DFT results

rhombohedral Hf2V3Rh (No. 166), neutral vanadium-on-Hf antisite, relative to the pure elements, supercell of 24 atoms
functional: HSE06
remark: doubtful: it includes the strain energy of another functional's geometry
defect formation energy: 1.21 eV

monoclinic silica (No. 12)
functional: PBEsol
remark: doubtful: it relaxed to a cell whose proportions differ from the given one's by over 8%
calculated widest gap near the Fermi level: 5.562 eV
calculated gap between filled and empty levels: 5.562 eV
experimental value: SiO2 (amorphous, fused silica): band gap 9.0 eV (298 K)

monoclinic InGaAl2N4 (No. 6), neutral N-site vacancy (VN) (site 1 of 8), relative to the pure elements, supercell of 32 atoms
functional: r2SCAN
defect formation energy: 4.92 eV

Li4OBrCl (Cmcm)
functional: r2SCAN
volume: 14.0 Å³ per atom

Y2CuO4 (Cmce), (110) surface, 12.3 Å film
functional: HSE06
density of states within about 0.2 eV of the Fermi level: 0.146 states/eV per atom

monoclinic HfSnPt2Se8 (No. 10), Cr incorporated on the Pt sublattice (CrPt) (site 2 of 2), on 1 of 4 sublattice sites
functional: rMS-RPBEl
remark: doubtful: it includes the strain energy of another functional's geometry
substitution energy: -0.47 eV

Y3NiIn3Si2 (P31m)
functional: r2SCAN
lattice constant a: 7.200 Å
lattice constant c: 4.225 Å

tetragonal Zn2SnGeN4 (No. 82)
functional: r2SCAN
calculated widest gap near the Fermi level: 1.166 eV
calculated gap between filled and empty levels: 1.166 eV

Y3RhPd2In2Sn (Cm), neutral Sn-on-In antisite, 27-atom cell
functional: r²SCAN+SOC
density of states within about 0.4 eV of the Fermi level: 0.578 states/eV per atom

TiIr2In (I4/mmm)
functional: PBEsol
bulk modulus: 233 GPa

monoclinic RuBiAs (No. 14)
functional: r²SCAN+SOC
remark: doubtful: it includes the strain energy of another functional's geometry
energy of formation: -0.13 eV per atom

RuSn5Pb3 (P-62m)
functional: r2SCAN
density of states within about 0.4 eV of the Fermi level: 0.538 states/eV per atom
elastic constant C11: 59.55 GPa
elastic constant C12: 47.18 GPa
elastic constant C13: 50.32 GPa
elastic constant C33: 76.82 GPa

orthorhombic Pd4Sn (No. 43), (1 0 0) slab, 9.6 Å thick layer
functional: r2SCAN
remark: doubtful: the cells may differ in a second way, such as a distortion that only some of them made, so their differences needn't come from the stated change
density of states within about 0.2 eV of the Fermi level: 0.506 states/eV per atom

AgCu4Zn8 (C2/m)
functional: PBEsol
density of states within about 0.4 eV of the Fermi level: 0.203 states/eV per atom

tetragonal Ti2TaFe (No. 123), (1 1 0) slab, 12.6 Å thick layer
functional: PET-OMat-S (machine-learned potential)
surface energy: 1.97 J/m²

trigonal Ag3AlGa2S6 (No. 157)
functional: PBEsol
remark: doubtful
mean electronic relative permittivity: 9.824
long-wavelength refractive index (mean over directions): 3.134

tetragonal Ca2AgIn5 (No. 139)
functional: r²SCAN+SOC
density of states within about 0.4 eV of the Fermi level: 0.438 states/eV per atom

MgZn6O7 (Cm), neutral H interstitial, 28-atom cell, from the pure elements
functional: BEEF-vdW
remark: doubtful: it includes the strain energy of another functional's geometry
defect formation energy: 1.98 eV

WAlN2 (P3m1), (11-20) surface, 6.0 Å film
functional: optB88-vdW
ionization potential: 4.14 eV

rhombohedral HfTa3C3 (No. 160)
functional: r2SCAN
density of states within about 0.4 eV of the Fermi level: 0.375 states/eV per atom

orthorhombic Sc2SbS (No. 62), (1 0 0) slab, 9.9 Å thick layer
functional: r2SCAN
mean distance to the nearest neighbour: 2.589 Å
distance between the film's outermost nuclei: 8.920 Å
shortest distance between two atoms: 2.402 Å

hexagonal HfMn5O6 (No. 174)
functional: PBEsol
remark: not the ground state
energy of formation: -1.45 eV per atom

monoclinic BaScCuSe3 (No. 11)
functional: PBEsol
volume: 24.1 Å³ per atom

monoclinic Mn2CoO6 (No. 12), nanosheet, 2-layer stack
functional: r²SCAN+D3(BJ)
remark: not the ground state
ionization potential: 8.37 eV